Crystal  Space group  System  Functional  Remark  Result
XeF2 adsorbed on bare wurtzite ZnO(10-10)  -  coverage 0.75 per nm², intact  HSE06-D3//r2SCAN+rVV10  not checked against measurements; at best metastable, as a reacted form is lower in r2SCAN+rVV10  adsorption energy, defined as E(adsorbate/surface) − E(surface) − E(free adsorbate) -0.80 eV
the aqueous conversion of [Pb(C3H4N2)2(H2O)4]²⁺ (octahedral, singlet, ligand bound by 2 ring N, protonated at ring N ×2) to [Pb(C3H4N2)2(H2O)3]²⁺ (square pyramidal, singlet, ligand bound by 2 ring N, protonated at ring N ×2)  -  balanced by liquid water; ligand, in any protonation state: pyrazole  ωB97M-V/SMD//B3LYP-D4 with 12 explicit outer waters and a learned potential's vibrations  not checked against measurements; unsure by about 10 kJ/mol  standard Gibbs free energy change at 25 °C 3.0 kJ mol⁻¹
elementary step Rh(1,5-cyclooctadiene)(cyclopentadienyl)* → Rh(cyclo[CH2CH2CHCHCH2CHCHCH])(cyclopentadienyl)* + H* over Rh(100)  -  cod: 1,5-cyclooctadiene  r2SCAN+rVV10//rev-vdW-DF2  this method puts whole depositions too far uphill; an adsorbate's ring lies on the surface, and has nearly left its metal  reaction energy for separately adsorbed reactants and products -2.11 eV
BaTiO3 (perovskite, 8 f.u.) with In-for-Ti substitution (×1) and interstitial H (×1)  -  space group P1, fully optimized lattice, most stable atomic arrangement found  HSE06 on r2SCAN+rVV10 geometries  not checked against measurements  calculated band gap 3.93 eV
gaseous Hf(MeCp)2  -  name: bis(methylcyclopentadienyl)hafnium  binary-encounter-Bethe (BEB) theory on G0W0 levels//ωB97X-D3(BJ)  not checked against measurements; a ground state's spin is unsure  total electron ionization cross section at 8 eV 1.88 Å²; total electron ionization cross section at 10 eV 3.92 Å²; total electron ionization cross section at 12 eV 6.19 Å²; total electron ionization cross section at 15 eV 10.4 Å²; total electron ionization cross section at 20 eV 18.2 Å²; total electron ionization cross section at 30 eV 28.7 Å²
a-Al2O3 between two TaN(001) contacts  -  Al atom (bonded to 4 O at 1.78 to 1.90 Å and 1 N at 1.95 Å; 2.4 Å into the amorphous Al2O3 from the electrode's outer plane) in a stack  LAK ΔSCF on r2SCAN geometries  atoms' shifts narrowly missed their lab check; one small model of the interface; the stack has a lower, rebuilt form; the shift's zero is unsure by a few tenths of an eV; the frozen core made Al's shifts 12% off in test molecules  Al 2p core-electron binding energy shift (ΔCEBE), zeroed at the mean for amorphous Al2O3 lying 3 to 5.5 Å from the metal -0.26 eV
zinc-blende ZnS  F-43m, #216  Mo(i)  DD-RSH-CAM  a lower state may be missing; this method missed its lab check on levels  spectral width of the emission at room temperature (h⁺ capture, initial q = +1) 0.33 eV
polar o-ZrO2 with 6.25% of the cations replaced by Al, placed by filling adjacent cation planes normal to its b axis in turn, and 1.56% of the O sites vacant for compensation  -  Zr30Al2O63 cell relaxed to zero stress, spatially uniform P reversal passing through the tetragonal configuration  r2SCAN+rVV10  -  V/N_cation at the transition state 33.77 Å3; calculated band gap (at the transition state) 4.27 eV
amorphous GaZnO_x (Ga/Zn = 1/1)  -  O atom (neighbours Ga at 1.81 Å (which has 4 O), Ga at 1.82 Å (4 O), Zn at 2.10 Å (4 O); 2.58 Å from the defect) at interstitial H (charge -1; as H on metal; nearest metals Zn at 1.7 Å, Zn at 1.7 Å, Ga at 3.1 Å, Ga at 3.2 Å and Ga at 3.4 Å)  HSE06 ΔSCF on r2SCAN geometries  not checked against measurements; a learned potential made the glass; usually not the lowest form at this charge; without the cell's charged background, about 0.2 eV higher per unit of positive charge  O 1s XPS binding energy shift vs. the mean over O atoms in the defect-free film -0.28 eV
BaZrO3 (perovskite, 8 f.u.) with Ga-for-Zr substitution (×1) and interstitial H (×1)  -  lowest-energy configuration found, zero stress, space group P1, pseudocubic axes with a ≤ b ≤ c  DFT (PBEsol)  not checked against measurements; its symmetry isn't settled; includes local shifts around the defects  average polar shift of Zr in the a direction 0.006 Å; mean Zr polar displacement along the b axis 0.029 Å; mean Zr polar displacement along the c axis 0.000 Å; ionic contribution to the polarization based on formal charges 0.9 μC/cm2
reaction Al(dmap)Cl* → Al(dmap)* + Cl* on Al/Cu-terminated θ-CuAl2(101)  -  dmap: 1-dimethylamino-2-propoxide  harmonic transition-state theory on optB88-vdW//rev-vdW-DF2  the same calculation in rev-vdW-DF2 missed its lab check on barriers  log10(k_f/s⁻¹) at 200 °C 6.9; log10(k_f/s⁻¹) at 300 °C 7.9; log10(k_f/s⁻¹) at 400 °C 8.6; 300 °C reverse rate constant per site at unit coverages, log10(k/s⁻¹) 10.6
reaction SiH3CH3* → CH3* + SiH3* on Ni-terminated δ-Ni2Si(100) (axes b < a < c) precovered with 2.9 PF3 per nm²  -  surface cell area 1.05 nm²  r2SCAN+rVV10//rev-vdW-DF2  the same calculation in rev-vdW-DF2 missed its lab check on clean surfaces' barriers; the layer rearranges into a higher form than its reference, and a lower one may exist; the barrier may be too high, as the path starts above the reactants' lowest state  reverse activation energy relative to the separately adsorbed products 1.52 eV
H_O in a-GaSnO (Ga:Sn = 1:1)  -  mean across sites, E_F at CBM, reservoirs ½O2 and ½H2  DD-PBE0  a learned potential made the glass; not checked against measurements; some of its traps are shallow in r2SCAN, and may ionise in a larger cell; at some sites another trap is over 1 eV lower  E_f (q = -1) 3.97 eV
a 6-atom Bi cluster on bare β-Si3N4(0001)  -  unreacted with the surface  HSE06+D3(BJ)//r2SCAN+rVV10  the same calculation in r2SCAN+rVV10 missed its lab check; a larger cell may hold a lower, longer shape; the surface is metastable, as it has a lower form  energy of the heaped or upright form relative to the flat-lying form 1.81 eV
wurtzite GaN  P63mc  Mn on Ga's site next to S on N's site, charge +1, spin 2, about Cs symmetry, nucleus: Ga with 4 N at 1.92 to 1.97 Å, 2.87 Å from the atom with the most spin, mean of 2 alike  DD-PBE0 on HSE06 geometries  the isotropic part lacks core polarization  Fermi contact term for ⁶⁹Ga 12.8 MHz; Ga-69 dipolar hyperfine constant A_dip (A∥ = A_iso + 2A_dip) 1.07 MHz
a-InGaZnO (In:Ga:Zn = 4:1:1)  -  O atom (bonded to 2 In and 1 Ga at 1.84 to 2.16 Å), defect-free, melt-quenched sample 5  r2SCAN with semicore states  such values missed their lab check; a learned potential made the glass  NQCC C_Q for ¹⁷O 3.81 MHz
4H-SiC  -  Ti(Si)-Cl(C) associate, 4H polytype, charge -1, spin 1, on the quasi-cubic site of C and the quasi-cubic site of Si, about Cs symmetry, nucleus: Si with 4 C at 1.81 to 1.91 Å, 3.17 Å from the atom with the most spin, mean of 2 alike  DD-PBE0 on HSE06 geometries  -  net unpaired spin inside the atomic Voronoi polyhedron 0.014 electrons
rutile TiO2  -  Mg(Ti)-Al(Ti) associate, charge 0, spin 1/2, about C1 symmetry, nucleus: O with 3 Ti at 1.92 to 2.03 Å, 2.98 Å from the atom with the most spin  HSE06 hybrid DFT  a lower, rearranged state exists  p-orbital spin population in the atom's PAW sphere 0.024 electrons
(332) TiN surface  Fm-3m, #225  unreconstructed vicinal of Ti-terminated (111), edge termination second lowest in energy in PBEsol at midpoint chemical potentials, minimum coordination 2 (on Ti), Δn_N = −0.33 per period relative to crystal and terraces  RPBE on rescaled PBEsol geometries  not checked against measurements  surface energy σ (chemical potentials midway between the pure elements' limits) 3.34 J/m^2
clean InAs(110) surface  -  surface In atom (bonded to 3 As, and to C of the adsorbate; 0.1 Å below the adsorbate-free surface's top heavy atom) beside the adsorbed product of the step ZnEt2 → ZnEt* + Et*, surface concentration Γ = 0.64 nm⁻²  r2SCAN on r2SCAN+rVV10 geometries  the product may have lower forms  net Bader charge of the indium atom in the ground state 0.92 e; net Bader charge of the core-ionized indium atom, core-hole charge included 1.05 e
Co  P63/mmc  free-standing 1.7 nm thick (10-10) film, 16 atomic layers, both faces Co-terminated and cut 0.71 Å above the next layer  RPBE on rescaled PBEsol geometries  not checked against measurements  excess energy with respect to bulk at 0 K 0.159 eV atom⁻¹; energy relative to bulk, normalised to the nominal surface area (T = 0 K) 2.00 J/m^2
Er-doped antipolar orthorhombic Pbca HfO2 with 6.25% Er on the cation sites and 1.56% charge-compensating O vacancies on the O sites  -  in-plane cell vectors of the polar phase's (111) plane scaled by +2% biaxial strain, own orientation of lowest energy, one special quasi-random Hf30Er2O63 cell  DFT (PBEsol)  not checked against measurements  shortest axis of the pseudocubic unit cell 5.084 Å; intermediate pseudocubic lattice parameter 5.103 Å; longest pseudocubic lattice parameter 5.261 Å
bare (010) surface of NiSi (space group Pnma, b < a and b < c)  -  F atom (bonded to Si of the surface) of reacted TaF5 (split into F4Ta (on Si) and F (on Si)), surface concentration Γ = 0.89 nm⁻²  r2SCAN+rVV10  the thin slab distorts; the surface is metastable, as it has a lower form; other products may be lower  F–Si(surf) bond length 1.62 Å; height h above the top non-H atom of the adsorbate-free slab 1.6 Å
CdF2 surface with (111) orientation  -  reaction Cd(OCH3)* + F* + Si(CH3)3(OCH3)(g) → Cd(OCH3)2* + SiF(CH3)3(g) at a top Cd atom (originally bonded to 7 F), 1.50 nm² surface cell  RPBE//r2SCAN+rVV10  not checked against measurements; a state may be metastable  reaction energy of ligand uptake -0.12 eV
Ge(111), with one H on each top Ge atom  -  etch step (*Ge)GeH(OH)2 + H2O(g) → *GeH + GeH(OH)3(g) (H2O breaking the last Ge-Ge back bond), 1.25 nm² cell  HSE06-D3(BJ)//r2SCAN+rVV10  not checked against measurements  ΔE_ads prior to reaction (< 0 when bound) -0.42 eV; ΔE_rxn with reactants and products at infinite separation 0.46 eV; final-state energy relative to the separated reactants (products still adsorbed) 0.16 eV; E_des of the gaseous product 0.30 eV
unsupported 4-cation-layer (110) slab cleaved from ferroelectric o-Hf0.5Zr0.5O2 (Pca21)  -  polarization along the c axis, alternating Hf/Zr layers, bare surfaces  one-shot HSE06 on r2SCAN+rVV10 orbitals and geometries  not checked against measurements; it may have no barrier to the lower form; only metastable  surface energy σ (mean of both faces) 1.51 J/m^2; relative energy with the bulk monoclinic (P21/c) phase set to zero 936.0 meV per cation
Si(100)-(2×1), with one NH2 and one H on each dimer, and every NH2 on the same side of the row  -  C atom (in C5H2F6O2; bonded to 2 C and O) of reacted hexafluoroacetylacetone (enol) (inserted into a surface Si-Si bond), coverage 0.85 per nm²  HSE06 ΔSCF on r2SCAN+rVV10 geometries  not checked against measurements; other products may be lower; less sure, as electrons probably drifted into a level that the hole pulls down  C 1s core-electron binding energy (CEBE) shift relative to C attached to O and 2 C in hexafluoroacetylacetone vapor, with heavy neighbors 1.31, 1.36 and 1.52 Å away -3.25 eV
H transfer to the surface (SiH4* → SiH3* + H*) on the Si-terminated (112) slab of tetragonal WSi2 with a preadsorbed F layer of 16.9 atoms nm⁻²  -  surface cell area 1.24 nm²  rev-vdW-DF2  this method missed its lab check on clean surfaces' barriers; the surface itself rearranges; the layer rearranges into a lower form than its reference; the layer rearranges into a higher form than its reference, and a lower one may exist; the layer has a lower arrangement that the search missed; may include a further rebuilding of the surface  reverse activation energy relative to the separately adsorbed products 1.49 eV
polar orthorhombic HfO2  Pca21, #29  Sr(Hf)-C(O) associate, defect charge +1, O site with CN = 3, C1 point symmetry  RPBE at r2SCAN's lattice  -  average distance between the defect C atom and 2 neighboring O atoms 1.407 Å
TiHI3 + H2 → TiH2I2 + HI (gas-phase protonolysis)  -  -  collision-limit rate theory on r2SCAN-D4//ωB97X-D3(BJ)  the same calculation in ωB97M-V missed its lab check on rates; no saddle was found, and the real rate may be far lower; the pair may lose H2 instead  log10 rate constant (upper bound, cm3 molecule-1 s-1, 100 °C, high-P limit) -34.5; log10 rate constant (upper bound, cm3 molecule-1 s-1, 200 °C, high-P limit) -28.7; log10 rate constant (upper bound, cm3 molecule-1 s-1, 300 °C, high-P limit) -25.0; log10 rate constant (upper bound, cm3 molecule-1 s-1, 400 °C, high-P limit) -22.3
a-InGaZnO (In:Ga:Zn = 1:1:4)  -  O atom (bonded to 2 In and 2 Zn; 2.76 Å from the defect) (the lower in coupling of 2 such) at an O vacancy holding two H (charge 0; as two H on metals; the missing O was bonded to 2 In and 2 Zn; nearest metals In at 2.0 Å, Zn at 2.1 Å, Zn at 2.2 Å, In at 2.9 Å and Ga at 3.1 Å)  HSE06 on r2SCAN geometries  such values missed their lab check; a learned potential made the glass  NQCC C_Q for ¹⁷O 2.01 MHz
antipolar orthorhombic (Pbca) Hf0.5Zr0.5O2 with Ba on 3.12% of the cation sites and compensating vacancies on 1.56% of the O sites  -  clamped to the polar phase's (001) plane at -2% biaxial strain, in its own lowest orientation, one quasi-random Zr16Hf15BaO63 cell  r2SCAN+rVV10  -  mean Ba charge state from Bader partitioning, positive for electron loss 1.54 e; mean Hf charge state from Bader partitioning, positive for electron loss 2.72 e; mean Zr charge state from Bader partitioning, positive for electron loss 2.68 e; mean O charge state from Bader partitioning, positive for electron loss -1.35 e